First-principles data

At the r2SCAN level, a Si vacancy adjacent to H at an interstitial site in α-quartz O₂Si (overall spin moment 0 μB when the defect charge is -1, 1 μB when it is -2) (remark: a lower electronic state was found; one charge is never the lowest (negative U); from an extrapolated curve; such values missed their lab check) shows a relaxation energy (charge -2, from the geometry of charge -1) of 4.41 eV.
According to ωB97M-V//ωB97X-D3(BJ), the gas-phase dissociation La(NH2)(OEt)2⁺ → La(NH2)(OEt) + OEt⁺ (rearranged) (remark: not checked against measurements) has a dissociation energy at 0 K of 3.51 eV.
At the transition-state theory with Eckart tunneling on PW6B95-D3(BJ)//ωB97X-D3(BJ) level, TaHCl₄ + SiH₄ → TaH₂Cl₃ + SiH₃Cl (gas-phase ligand exchange) (remark: not checked against measurements) shows a log10 of the rate constant in cm³ molecule⁻¹ s⁻¹ (100 °C, high-pressure limit) of -25.5, a log10 of the rate constant in cm³ molecule⁻¹ s⁻¹ (200 °C, high-pressure limit) of -23.0, a log10 of the rate constant in cm³ molecule⁻¹ s⁻¹ (300 °C, high-pressure limit) of -21.3 and a log10 of the rate constant in cm³ molecule⁻¹ s⁻¹ (400 °C, high-pressure limit) of -20.1.
At the PBEsol level, the band of the symmetric N-H stretch of weakly hydrogen-bonded NH2 bonded to Si (one mode per cell) at the reacting site after the step N-H* + HfCl4 → N-HfCl3* + HCl on β-Si₃N₄(101̄0) covered with NH₂ (4.5 nm⁻²) and NH (4.5 nm⁻²) (cell covering 1.3 square nanometres) (remark: the product may have lower forms) shows a mean length of the stretching bonds of 1.030 Å.